{"formula": "Y₃Ni₄In₁₃", "sg": "Pm-3n, cubic", "xc": "a learned potential, on a structure that the potential relaxed and DFT didn't", "V_MLIP (MLIP-relaxed geometry, not DFT-relaxed) [Å3/atom]": 21.01, "MLFF formation energy E_form of the MLFF-optimised structure without DFT re-optimisation [eV atom⁻¹]": -0.401, "energy relative to competing phases from a machine-learning potential, on a geometry optimized with the potential but not with DFT [meV per atom]": 14}
{"formula": "malayaite (CaSnSiO₅)", "xc": "the Wannier-Mott model (on r²SCAN's masses and permittivity)", "Wannier-Mott exciton binding energy [eV]": 0.500, "a_exc (Wannier-Mott) [Å]": 4.5}